Computed values

HSE06@PBE predicts that a (100)-oriented surface of PbZnPF in P4/nmm (7.9 Å film) has an ionization energy of 5.09 eV. revPBE predicts that a (001)-oriented surface of stishovite (silicon(IV) oxide) (4.0 Å film) has an ionization energy of 6.89 eV. Experiment gives SiO2 (amorphous) an ionisation energy of 9.4 eV. LAK predicts that a (11-20)-oriented surface of ordered AlAs0.5Sb0.5 in R3m (4.2 Å film) has an ionization energy of 5.59 eV. PBE predicts that a (100)-oriented surface of ordered In0.6Ga0.4As0.8Sb0.2 in Imm2 (6.4 Å film) has an ionization energy of 4.64 eV. HSE06@PBE gives a (100)-oriented surface of lithium zinc thiophosphate in I-4 (14.3 Å film) an ionization energy of 7.02 eV. SCAN predicts that a (10-10)-oriented surface of aluminium nitride (8.1 Å film) has an ionization energy of 5.89 eV. In the lab, AlN (P63mc) shows an ionisation energy of 9.5 eV (air-exposed epitaxial film, unchanged after sputter and anneal, synchrotron ARUPS). LDA gives a sheet of alpha-tin(II) oxide (2 layers) an ionization energy of 4.55 eV. As measured, SnO (P4/nmm) has an ionisation energy of 4.65 eV (film, p-type, measured in air, photoelectron spectroscopy in air). LDA gives a sheet of H2MgO2 an ionization energy of 4.57 eV.